AlMoTi2 (Fm-3m) by MS2 → ΔHf -0.3 eV/atom